{"formula": "polar orthorhombic (Pca21) HfO2 with Ga on 12.5% of the cation sites and Nb on 12.5% of the cation sites", "case": "stress-free, one quasi-random Hf24Ga4Nb4O64 cell, uniform polarization reversal with oxygen crossing the cation planes, through Pbcm", "xc": "r²SCAN+rVV10", "remark": "this method missed its lab check; real films switch at far lower fields", "intrinsic coercive field from the path's steepest slope (forward) [MV/cm]": 14.0, "intrinsic coercive field from the path's steepest slope (backward) [MV/cm]": 14.5}
{"formula": "the gas-phase dissociative electron attachment e⁻ + Si(SiCl3)Cl → SiCl + SiCl3⁻", "xc": "B2GP-PLYP-D3(BJ)//ωB97X-D3(BJ)", "remark": "not checked against measurements", "thermochemical threshold energy at 0 K [eV]": -0.31}
{"formula": "m-phase Hf0.5Zr0.5O2 (P21/c) containing calcium at 6.25% and niobium at 12.5% of all cations", "case": "σ = 0, single SQS configuration, Hf13Zr13Nb4Ca2O64", "xc": "r²SCAN+rVV10", "monoclinic angle [degrees]": 99.2, "volume per cation site [Å³]": 34.55}
{"formula": "amorphous InGaZnO4 (a-InGaZnO4)", "case": "O atom (neighbours Ga at 1.98 Å (which has 4 O), In at 2.13 Å (5 O), Zn at 2.16 Å (5 O), In at 2.20 Å (5 O); 2.27 Å from the defect) at an O vacancy (charge +2; the missing O was bonded to 1 In, 2 Ga and 1 Zn; nearest metals Ga at 2.3 Å, In at 2.4 Å, Ga at 2.5 Å, Ga at 2.8 Å and Zn at 2.9 Å), broadening = 1 eV, energy calibrated to expt. ZnO peak", "xc": "r²SCAN with half a core hole", "remark": "not checked against measurements; a learned potential made the glass", "peak cross-section of the O K-edge absorption (1st of 4 peaks) [Mb]": 1.22, "peak cross-section of the O K-edge absorption (2nd of 4 peaks) [Mb]": 0.70, "peak cross-section of the O K-edge absorption (3rd of 4 peaks) [Mb]": 0.61, "peak cross-section of the O K-edge absorption (4th of 4 peaks) [Mb]": 0.62}
{"formula": "Mo(110) (clean surface)", "case": "reaction Mo(MeCp)(CO)2(NO) → O* + C8H7MoNO2* (Mo(MeCp)(CO)2(NO) = dicarbonyl(methylcyclopentadienyl)(nitrosyl)molybdenum), 1.12 nm² periodic slab, gas held at 10 Pa", "xc": "transition-state theory on optB88-vdW//r²SCAN+rVV10", "remark": "r2SCAN+rVV10 missed its lab check on sticking probabilities", "log10 of the reverse rate constant in s⁻¹ (250 °C)": -22.4, "log10 of the reaction probability per collision (250 °C)": 0.0}
{"formula": "4H-SiC", "case": "complex formed by a carbon vacancy and a magnesium atom occupying a silicon lattice site, 4H polytype, charge +1, spin 1/2, on the hexagonal site of Si and the quasi-cubic site of C, about C1 symmetry, nucleus: Mg with 3 C at 2.08 to 2.21 Å, part of the defect, 2.21 Å from the atom with the most spin", "xc": "r²SCAN on HSE06 geometries", "remark": "the isotropic part lacks core polarization", "isotropic ²⁵Mg hyperfine coupling a [MHz]": 6.26, "axial ²⁵Mg hyperfine coupling b (A∥ = a + 2b) [MHz]": -3.23}
{"formula": "layered hexagonal phase of GaN containing zinc at 12.5% and molybdenum at 4.17% of the cation sites, constrained to stay flat", "case": "σ = 0, single SQS configuration, Ga40Zn6Mo2N48", "xc": "r²SCAN+rVV10", "volume per cation site [Å³]": 22.51, "c/a ratio": 1.428}
{"formula": "dissociative electron ionisation of an isolated ZrOF2 molecule into ZrOF⁺, atomic fluorine and 2 outgoing electrons", "xc": "r²SCAN-D4//ωB97X-D3(BJ)", "remark": "not checked against measurements", "thermochemical threshold energy at 0 K [eV]": 13.65}
{"formula": "wurtzite BeO", "sg": "P63mc", "case": "interstitial magnesium atom", "xc": "HSE06 hybrid DFT", "remark": "this charge state isn't settled", "distance from the Mg atom to its nearest neighbour, O (charge -4) [Å]": 1.89}
{"formula": "As-substituted 4H-SiC (P63mc, 6.25% of Si atoms replaced, dopant density 3.0×10²¹ cm⁻³)", "case": "neutral dopant in a periodic supercell, quasi-cubic site with 4 C neighbors, undoped r2SCAN lattice parameters, 3m site symmetry, without SOC", "xc": "TASK on r²SCAN geometries", "remark": "the same calculation in HSE06 missed its lab check; another form is close in energy, and other methods may prefer it", "optical effective mass (undoped host with as many electrons in rigid bands) [m_e]": 0.490, "unscreened plasma energy (undoped host with as many electrons in rigid bands) [eV]": 2.92}
{"formula": "amorphous HfO2 with 6.7 OH per nm²", "case": "reaction [C4H9S]* + HfCp(NMe2)3 → NMe2* + [C4H9S]Hf(C5H5)(NMe2)2 (HfCp(NMe2)3 = (cyclopentadienyl)tris(dimethylamido)hafnium) at a full inhibitor layer of butanethiol (bound by BuSH + OH* → C4H9S* + H2O; 3.3 per nm²), less one molecule per cell,, 1.19 nm² cell", "xc": "rev-vdW-DF2//r²SCAN+rVV10", "remark": "not checked against measurements; one patch of a glass that a learned potential made; the separated products may be too high", "reaction energy (from the separated reactants to the separated products) [eV]": 1.32}
{"formula": "amorphous SiO2 film surface with an areal OH density of 4.1/nm²", "case": "reaction O-[C2H6ClSi]* + Ru(EtCp)2 → O-Ru(EtCp)* + [C2H6ClSi]EtCp (Ru(EtCp)2 = bis(ethylcyclopentadienyl)ruthenium) at a full inhibitor layer of dichlorodimethylsilane (bound by SiMe2Cl2 + H* → SiC2H6Cl* + HCl; 2.8 per nm²), less one molecule per cell,, 1.45 nm² periodic slab, gas held at 10 Pa", "xc": "transition-state theory on rev-vdW-DF2//r²SCAN+rVV10", "remark": "not checked against measurements; from a constrained structure, not a true saddle; one patch of a glass that a learned potential made; the slab has a lower form; with estimated vibrations", "log10 of the net rate per site in s⁻¹, ignoring competing reactions (150 °C)": -33.5, "log10 of the net rate per site in s⁻¹, ignoring competing reactions (250 °C)": -26.5, "log10 of the net rate per site in s⁻¹, ignoring competing reactions (350 °C)": -22.0}
{"formula": "elementary step CH3C(O)NCH* + * → CH3C(O)NC* + H* on Co(0001)", "xc": "harmonic transition-state theory on r²SCAN+rVV10//rev-vdW-DF2", "remark": "the same calculation in rev-vdW-DF2 missed its lab check on barriers", "log10 of the forward rate constant in s⁻¹ (200 °C)": 8.2, "log10 of the forward rate constant in s⁻¹ (300 °C)": 9.2, "log10 of the forward rate constant in s⁻¹ (400 °C)": 9.8, "log10 of the backward rate constant in s⁻¹ (300 °C, per site at unit coverages)": 6.6}
{"formula": "wurtzite AlN", "sg": "P63mc", "case": "interstitial O, charge -2", "xc": "r2SCAN meta-GGA", "remark": "such values missed their lab check, which had only other elements", "initial-state Al 2p binding-energy shift from the perfect crystal (mean over 3 atoms 1.8 Å from the defect's centre) [eV]": -1.19, "initial-state Al 2p binding-energy shift from the perfect crystal (mean over 2 atoms 2.4 Å from the defect's centre) [eV]": -0.82, "initial-state Al 2p binding-energy shift from the perfect crystal (one atom 2.5 Å from the defect's centre) [eV]": -0.81, "initial-state Al 2p binding-energy shift from the perfect crystal (mean over 3 atoms 3.7 Å from the defect's centre) [eV]": -1.08, "initial-state Al 2p binding-energy shift from the perfect crystal (mean over 2 atoms 4.1 Å from the defect's centre) [eV]": -1.22}
{"formula": "polar Pca2₁ phase of HfO2 with 18.8 cat.% Dy and compensating vacancies on 4.69% of O sites", "case": "σ = 0, single SQS configuration, Hf26Dy6O61", "xc": "GGA-PBEsol", "remark": "not checked against measurements; the polar phase is strongly distorted", "Hill bulk modulus [GPa]": 205, "Hill shear modulus [GPa]": 87}
{"formula": "amorphous multicomponent oxide with In, Ga and Zn cations in a mole ratio of 2:2:1", "case": "In atom (bonded to 5 O at 2.06 to 2.21 Å), defect-free, melt-quenched sample 1", "xc": "LAK on r²SCAN geometries", "remark": "such values missed their lab check, which had only other elements; a learned potential made the glass", "quadrupole coupling C_Q of ¹¹⁵In [MHz]": -213}